Computed values

We ran GGA-PBEsol on SnZnY2O6 [C2/m] and found that its hole effective mass mh* harmonically averaged over directions is 0.966 mₑ.
We ran SG4 on β′-RuTa (uniaxial strain ∥ [001]: +0.75%) and found that its electronic DOS in a window of about ±0.2 eV centered on the Fermi energy is 0.981 states/eV per atom, its ⟨vF⟩ is 4.978 10⁵ m/s, its E_strained − E_unstrained is 0.280 meV atom⁻¹ and its σ (uniaxial, tension positive) is 1.307 GPa.
When Ti2FePt [P4/mmm] is calculated with GGA-PBEsol, the incompressibility is 210 GPa.
When LaMo2Si2C [P4/mmm] is calculated with vdW-DF2, the electronic DOS in a window of about ±0.2 eV centered on the Fermi energy is 0.555 states/eV per atom.
When Sn2CuAg2Co [Immm] is calculated with MS-PBEl (remark: not the ground state), the calculated band-gap energy is 0.0 eV.
We ran HSE12s on Mg4BC [P3m1] and found that its calculated band-gap energy is 0.0 eV.
When Bi2RuKO6 [R3] is calculated with GAM, the total magnetic moment per atom is 0.3 μB/atom.
We ran PET-OMat-S (machine-learned potential) on Zn3NiTi8 [P4/mmm] and found that its lowest zone-center optical phonon frequency (negative if imaginary) is 61.16 1/cm.
We ran TM on PuO [R-3m] (remark: doubtful: it includes the strain energy of another functional's geometry) and found that its ΔHf is -2.9 eV/atom.
We ran GGA-PBEsol on WLiAgO4 [C2] (ordered variant in I-4) and found that its atomic volume is 16 A^3/atom.
When CrAgTe2 [Cm] is calculated with DFT-LDA (remark: not the ground state), the largest single-site spin moment (m_max) is 3.245 μ_B.
We ran GGA-PBEsol on CaNi2Pd2In6 [Amm2] and found that its ΔHf is -0.4 eV/atom.
When Ti4CaSrO10 [P1] ((100)-plane biaxial strain: -2%) is calculated with r²SCAN (remark: doubtful), the hole effective mass mh* harmonically averaged over directions is 3.180 mₑ.
When VHfS3Te [P3m1] is calculated with rev-vdW-DF2, the atomic volume is 22 A^3/atom.
We ran WC on Cd2LaSiN [Cmcm] (remark: doubtful: it includes the strain energy of another functional's geometry) and found that its ΔHf is -0.4 eV/atom.
When MnPtGa2 [P4/mmm] is calculated with PBEsol+DMFT (remark: not the ground state), the largest persistent d-electron local moment in the paramagnet is 2.411 μ_B and the largest instantaneous d-shell moment m_inst is 2.861 μ_B.